DFT results

ordered Si0.5Ge0.25Sn0.25 (space group Pm, No. 6), biaxially strained by +1.5% in the (010) plane by GFN1-xTB (tight binding) -> lowest zone-centre optic mode frequency (negative when imaginary) 36.29 cm^-1
LaB2 (space group P6/mmm) by optB88-vdW -> lowest zone-centre optic mode frequency (negative when imaginary) 272.9 cm^-1
TiNiSi4 (space group R-3m) by PET-OMat-S (machine-learned potential) -> lowest zone-centre optic mode frequency (negative when imaginary) 158.4 cm^-1
chromium disilicide (space group P6_422, No. 181), biaxially strained by -0.75% in the (0001) plane by r²SCAN -> lowest zone-centre optic mode frequency (negative when imaginary) 212.2 cm^-1
CuPt-ordered InGaP2 (space group R3m) by AM05 -> lowest zone-centre optic mode frequency (negative when imaginary) 64.27 cm^-1
RbSbP2 (space group Fd-3m, No. 227) by SevenNet-l3i5 (machine-learned potential) -> lowest zone-centre optic mode frequency (negative when imaginary) -126.1 cm^-1
Al3PAs2 (space group I-4m2, No. 119), ε_[001] = +1.2%, uniaxial by PBE -> lowest zone-centre optic mode frequency (negative when imaginary) 92.38 cm^-1, one-third of the trace of the high-frequency dielectric tensor 9.096
CuAlTi2O6 (space group R3, No. 146) by MACE-MPA-0+D3(BJ) (machine-learned potential) -> lowest zone-centre optic mode frequency (negative when imaginary) 84.35 cm^-1